Simulation summary

rhombohedral Mg4Co2NiZn (No. 166); r²SCAN; electronic DOS in a window of about ±0.2 eV centered on the Fermi energy 0.493 states/eV per atom; spin polarization P close to the Fermi level -35.85 %; VRH shear modulus G 45.50 GPa; VRH Young's modulus 111.7 GPa; elastic tensor component C11 145.9 GPa; elastic tensor component C12 38.38 GPa
Nb3VCrN5 (R3m); GGA-PBEsol; electronic DOS in a window of about ±0.2 eV centered on the Fermi energy 0.562 states/eV per atom; spin polarization P close to the Fermi level -3.69 %; largest local magnetic moment (spin contribution) 1.893 μB
cubic ZrPd7 (No. 225), at 3 GPa; optB86b-vdW; electronic DOS in a window of about ±0.2 eV centered on the Fermi energy 0.815 states/eV per atom
monoclinic Fe3CoNi4 (No. 12), on the lattice of Fe3CoPd4; r²SCAN; electronic DOS in a window of about ±0.2 eV centered on the Fermi energy 0.751 states/eV per atom; spin polarization P close to the Fermi level -63.34 %; largest local magnetic moment (spin contribution) 3.191 μB
tetragonal Sr4Au3Sb (No. 139), +1% biaxial strain in the (001) plane; r²SCAN+SOC; electronic DOS in a window of about ±0.2 eV centered on the Fermi energy 0.469 states/eV per atom; E(ε) − E(0) 1.407 meV per atom; avg. in-plane stress (+ = tension) 0.799 GPa
monoclinic Co2Pd3Ni (No. 12); GGA-PBEsol; electronic DOS in a window of about ±0.2 eV centered on the Fermi energy 1.128 states/eV per atom; spin polarization P close to the Fermi level -71.58 %; largest local magnetic moment (spin contribution) 1.924 μB
monoclinic Lu2Mo2C3 (No. 12), +1.5% biaxial strain in the (001) plane; GGA-PBEsol; electronic DOS in a window of about ±0.2 eV centered on the Fermi energy 0.310 states/eV per atom; E(ε) − E(0) 6.914 meV per atom; avg. in-plane stress (+ = tension) 5.377 GPa
monoclinic Ru4NiAl5 (No. 12), -1.5% uniaxial strain along [010]; r²SCAN; electronic DOS in a window of about ±0.2 eV centered on the Fermi energy 0.436 states/eV per atom; E(ε) − E(0) 2.925 meV per atom; uniaxial normal stress (compression negative) -4.813 GPa